Computed values

| Compound | Symmetry | Case | Functional | Remark | Density of electronic states g(E) within roughly 0.2 eV on either side of the Fermi level [states/eV per atom] |
|---|---|---|---|---|---|
| Ta₅Co | Cmmm, No. 65 | (100) facet, 9.1 Å thick layer | HSE12 | - | 0.560 |
| SrInP | Pnma, No. 62 | (100) facet, 14.8 Å thick layer | SCAN+rVV10 | - | 0.400 |
| Ta₅Rh | P4/mmm, No. 123 | (110) facet, 6.9 Å thick layer | r2SCAN+D3(BJ)-ATM | - | 1.187 |
| Mg₄Pd₅Au | P4/mmm, No. 123 | (110) facet, 9.1 Å thick layer | DFT-HSE06 | doubtful | 0.313 |